{"compound": "Ge₂Bi₂Te₅", "space_group": "No. 8", "system": "ε_biax = +2% in the (010) plane, all other strains zero", "method": "DFT (LDA)", "remark": "doubtful: the gap is so narrow that the bands may be inverted", "average electron effective mass [m0]": 0.19}